Simulation summary

| formula | space group | case | method | remark | result | lab value |
|---|---|---|---|---|---|---|
| ordered Sn0.5Ge0.5In2Se4 | R3m, no. 160 | V_In^0 (6-fold site), 28-atom supercell, referenced to the pure elements | mBEEF | doubtful: it includes the strain energy of another functional's geometry | ΔE_f 0.96 eV | - |
| YCrO4F | C2/m, no. 12 | N_O (site 1 of 3), 1/16 substitution | GGA-PBEsol | - | substitution energy E_sub 4.64 eV | - |
| (001)-oriented UWC2 surface | Pnma, no. 62 | film 16.5 angstroms in thickness | r²SCAN | - | average nearest-neighbor distance 2.158 Å; geometric slab thickness excluding atomic radii 15.83 Å; shortest interatomic distance 1.985 Å | - |
| RhAuIn4 | - | (101)-oriented film, ~7 Å slab cut parallel to {111} of the cubic parent structure, with Tl occupying the outermost In sites | HISS+SOC | doubtful | workfunction 4.12 eV | - |
| FrRhF6 | R-3, no. 148 | - | GGA-PBEsol | - | formation enthalpy -1.88 eV atom⁻¹ | - |
| β-gallium oxide | - | Fe_Ga (6-fold site), 1/16 substitution | HSE12 | - | theoretical largest spacing between adjacent energy levels near the Fermi level 4.780 eV; theoretical HOMO-LUMO energy gap ΔE_HL 4.780 eV; total spin moment m_s of the cell 5 Bohr magnetons; highest spin magnetic moment among all atomic sites 4.214 Bohr magnetons | undoped Ga2O3 (C2/m): band gap 4.8 eV (approximate) |
| ordered Cd0.6Zn0.4Te | Cm, no. 8 | - | r²SCAN | - | formation enthalpy -0.56 eV atom⁻¹ | - |
| (100)-oriented Y4SiAs2Se surface | I-4m2, no. 119 | film 8.6 angstroms in thickness | LDA | doubtful: it includes the strain energy of another functional's geometry | surface formation energy 0.92 J/m² | - |
| Y2NiGe3 | P6/mmm, no. 191 | V_Ge^0, 24-atom supercell, referenced to the pure elements | SOGGA | doubtful: it includes the strain energy of another functional's geometry | ΔE_f 2.31 eV | - |
| CuGaOS | P21/c | - | HSE06 | - | shortest interatomic distance 1.853 Å | - |
| Au2AgTe4 | C2/c, no. 15 | Au_Ag^0, 28-atom supercell | HSE06 | - | density of states within about 0.4 eV of the Fermi energy 0.303 states/eV per atom | - |
| CaBe2Ge2-type CeNi2As2 | - | - | MACE-MPA-0 (machine-learned potential) | - | formation enthalpy -0.83 eV atom⁻¹ | - |
| Cs4BeAs2 | R-3m | - | LDA | - | static k value 9.1 | - |
| HfNb3O6 | R-3, no. 148 | Ta_Hf, 1/4 substitution | GGA-PBEsol | doubtful: the moment doesn't fit the electron count, so bands are partly filled on this k-mesh | total spin moment m_s of the cell 0.841 Bohr magnetons; highest spin magnetic moment among all atomic sites 0.052 Bohr magnetons | - |
| BaTeI | C2/m, no. 12 | - | DD-r2SCANH | - | theoretical largest spacing between adjacent energy levels near the Fermi level 2.477 eV; theoretical HOMO-LUMO energy gap ΔE_HL 2.477 eV | - |
| NiAl5 | - | (110)-oriented film, approx. thickness 8 Å, Cu instead of the outermost Al | GGA-PBEsol | - | workfunction 4.52 eV | - |
| Sc6Ir5Pt | Cmmm | - | BEEF-vdW | - | density of states within about 0.4 eV of the Fermi energy 0.392 states/eV per atom | - |
| (100)-oriented ordered Sr0.5Ca0.5CrO4 surface | I-4m2, no. 119 | film 3.7 angstroms in thickness | HSEsol | - | E_vac − E_CBM 3.68 eV | - |
| (001)-oriented Gd2S3-type yttrium oxide surface | - | film 6.4 angstroms in thickness | HSEsol | - | IP 8.34 eV | - |
| GaAl4P4As | Cm | (010) surface, 7.8 Å film | PBEsol+D3 | - | IP 5.62 eV | - |
| Mn2Pd6Sn | P-1 | Mo substituting for Mn, 1 in 8 | PET-OMat-S (machine-learned potential) | - | substitution energy E_sub 0.56 eV | - |
| ordered In0.5Ga0.5P0.25As0.75 | P3m1, no. 156 | V_In^0 (next to 4 As), 32-atom supercell, referenced to the pure elements | PET-OMAD-S (machine-learned potential) | - | ΔE_f 2.72 eV | - |
| (001)-oriented FeAuZn surface | P4/nmm, no. 129 | film 9.5 angstroms in thickness | PBEsol+DMFT | - | max. long-lived d moment (PM state) 1.910 Bohr magnetons; largest instantaneous d-shell moment m_inst 2.361 Bohr magnetons | - |
| Pt2Au | I4/mmm | (100) surface, 7.0 Å film | r²SCAN | - | surface formation energy 1.63 J/m² | - |